Compound, Case, Functional, Remark, Result
amorphous SiO2 film surface with an areal OH density of 4.1/nm², "reaction O-H* + HfCp2Me2 → O-Hf(C5H5)2Me* + CH4 (HfCp2Me2 = bis(cyclopentadienyl)dimethylhafnium) at a full inhibitor layer of bis(dimethylamino)dimethylsilane (bound by SiMe2(NMe2)2 + H* → SiC4H12N* + C2H7N; 2.1 per nm²), 1.45 nm² cell", rev-vdW-DF2//r²SCAN+rVV10, not checked against measurements; one patch of a glass that a learned potential made; the slab has a lower form, "ETS relative to the separated reactants 0.83 eV; reaction barrier from the adsorbed state 1.63 eV; ΔETS, inhibited minus uninhibited surface, each at its best site 1.56 eV; reaction energy from the separated reactants to the adsorbed products -0.74 eV; net reaction energy with reactants and products at infinite separation -1.41 eV"
"amorphous Si3N4, surface groups: 4.3 NH2/nm² + 4.3 NH/nm²", "reaction N-H* + Hf(MeCp)2Me(OMe) → N-Hf(MeCp)2Me* + MeOH (Hf(MeCp)2Me(OMe) = methoxo(methyl)bis(methylcyclopentadienyl)hafnium) at a full inhibitor layer of acetylacetone (enol) (bound by Hacac + NH2* → C5H7O2* + NH3; 3.4 per nm²), less one molecule per cell,, 1.16 nm² cell", HSE06-D3(BJ)//r²SCAN+rVV10, not checked against measurements; a higher saddle may lie on the way; a spectator ligand has slipped on or left its metal; its edge-sharing tetrahedra may be unusually reactive; one patch of a glass that a learned potential made; the slab has a lower form, "ETS relative to the separated reactants 2.61 eV; reaction barrier from the adsorbed state 3.56 eV; ΔETS, inhibited minus uninhibited surface, each at its best site 2.86 eV"
amorphous Al2O3 film surface with an areal OH density of 7.2/nm², "reaction [C6H5N]H* + Mo(NtBu)2(NMe2)2 → [C6H5N]Mo(NtBu)2(NMe2)* + HNMe2 (Mo(NtBu)2(NMe2)2 = bis(tert-butylimido)bis(dimethylamido)molybdenum) at a full inhibitor layer of aniline (bound by aniline + OH* → C6H6N* + H2O; 4.5 per nm²), less one molecule per cell,, 1.11 nm² cell", r²SCAN+rVV10, not checked against measurements; one patch of a glass that a learned potential made; the slab has a lower form, ETS relative to the separated reactants 1.78 eV; reaction energy from the separated reactants to the adsorbed products 1.42 eV; net reaction energy with reactants and products at infinite separation 1.25 eV
clean ruthenium (0001) surface, "reaction RuO4 → RuO3* + O* at a full inhibitor layer of HCOOH (bound by HCOOH → CHO2* + ½ H2; 7.6 per nm²), less one molecule per cell,, 1.57 nm² cell", rev-vdW-DF2//r²SCAN+rVV10, "not checked against measurements; its electronic state is in doubt; the inhibitors move aside, over an unknown barrier", "ETS relative to the separated reactants -1.11 eV; reaction barrier from the adsorbed state 1.01 eV; ΔETS, inhibited minus uninhibited surface, each at its best site 3.43 eV"
clean tungsten (110) surface, "reaction Mo(CO)6 → Mo(CO)5* + CO* at a full inhibitor layer of iodoethane (bound by EtI → C2H4* + I* + ½ H2; 2.7 per nm²), 1.48 nm² cell", optB88-vdW//r²SCAN+rVV10, "not checked against measurements; from a constrained structure, not a true saddle; the inhibitors move aside, over an unknown barrier; the top may be a constrained point on the way into the layer", "ETS relative to the separated reactants 0.17 eV; ΔETS, inhibited minus uninhibited surface, each at its best site 4.67 eV"
amorphous HfO2 film surface with an areal OH density of 6.7/nm², "reaction O-H* + HfCp2Me2 → O-Hf(C5H5)Me2* + CpH (HfCp2Me2 = bis(cyclopentadienyl)dimethylhafnium) at a full inhibitor layer of (dimethylamino)trimethylsilane (bound by SiMe3(NMe2) + H* → SiC3H9* + C2H7N; 2.5 per nm²), less one molecule per cell,, 1.19 nm² cell", r²SCAN+rVV10, "not checked against measurements; from a constrained structure, not a true saddle; one patch of a glass that a learned potential made", "ETS relative to the separated reactants 1.31 eV; reaction barrier from the adsorbed state 2.36 eV; ΔETS, inhibited minus uninhibited surface, each at its best site 1.34 eV"
a-SiCN:H with 21 at.% H (modeled as Si46N32C26H28), "reaction Si-N + NH3 → Si-NH2 + H-N of one molecule with one Si-N bond, at one 1.86 Å bond picked as typical, with the attacked Si bonded to 2 N and 2 C, and the leaving N to 3 Si at angles of 117° and 128° to the bond", PBE0-D3(BJ) on r²SCAN+rVV10 geometries, "barely checked against measurements; the glass is a bond-switching model; this glass's gap and easiest reactions may be those of defects; probably about 0.2 eV too low, to judge by coupled cluster on molecules; a higher saddle may lie on the way; counted from a lower form of the glass", relative TS energy ΔETS (w.r.t. the gas-phase reactant and guest-free glass) 2.34 eV
clean copper (111) surface, "reaction HfCpCl3 → Hf(C5H5)Cl2* + Cl* (HfCpCl3 = trichloro(cyclopentadienyl)hafnium) at a full inhibitor layer of aniline (bound by aniline → C6H6N* + ½ H2; 5.4 per nm²), less one molecule per cell,, 1.48 nm² cell", optB88-vdW//r²SCAN+rVV10, not checked against measurements, "ETS relative to the separated reactants 1.40 eV; reaction barrier from the adsorbed state 2.12 eV; ΔETS, inhibited minus uninhibited surface, each at its best site 2.03 eV; reaction energy from the separated reactants to the adsorbed products 0.03 eV"
bare TiN(100) slab, "reaction [C2H5O]* + Ru(tmm)(CO)3 → [C2H5O]Ru(tmm)(CO)2* + CO (Ru(tmm)(CO)3 = tricarbonyl(trimethylenemethane)ruthenium) at a full inhibitor layer of ethanol (bound by EtOH → C2H5O* + ½ H2; 6.7 per nm²), less one molecule per cell,, 1.78 nm² cell", r²SCAN+rVV10, "not checked against measurements; from a constrained structure, not a true saddle", ETS relative to the separated reactants 3.15 eV; reaction barrier from the adsorbed state 3.74 eV
hydroxylated m-ZrO2(-111) surface (4.5 bridging OH/nm²), "reaction O-H* + Ru(EtCp)2 → O-Ru(EtCp)* + EtCpH (Ru(EtCp)2 = bis(ethylcyclopentadienyl)ruthenium) at a full inhibitor layer of butanethiol (bound by BuSH + OH* → C4H9S* + H2O; 3.0 per nm²), less one molecule per cell,, 1.33 nm² cell", optB88-vdW//r²SCAN+rVV10, "not checked against measurements; from a constrained structure, not a true saddle", "ETS relative to the separated reactants 1.14 eV; reaction barrier from the adsorbed state 2.48 eV; ΔETS, inhibited minus uninhibited surface, each at its best site 0.61 eV"
"hydrogenated amorphous silicon carbide (a-SiC:H, 42 at.% H, Si40C44H60 cell)", "reaction Si-H + H2O → Si-OH + H2 of one molecule with one Si-H bond, lowest found in a search over such bonds", r²SCAN on r²SCAN+rVV10 geometries, "barely checked against measurements; the glass is a bond-switching model; probably about 0.2 eV too low, to judge by coupled cluster on molecules", relative TS energy ΔETS (w.r.t. the gas-phase reactant and guest-free glass) 1.37 eV
a-SiCN:H with 39 at.% H (modeled as Si36N22C28H54), "reaction Si-CH3 + HBr → Si-Br + CH4 of one molecule with one Si-CH3 bond, at one 1.87 Å bond picked for a low transition state, with the attacked Si bonded to 1 N and 3 C, and the leaving C to 3 H and 1 Si at angles of 111°, 111° and 112° to the bond", PBE0-D3(BJ) on r²SCAN+rVV10 geometries, "barely checked against measurements; the glass is a bond-switching model; probably about 0.2 eV too low, to judge by coupled cluster on molecules; the highest of 2 saddles; a higher saddle may lie on the way", relative TS energy ΔETS (w.r.t. the gas-phase reactant and guest-free glass) 0.47 eV; activation energy relative to the molecule's lowest-energy state next to the bond 0.77 eV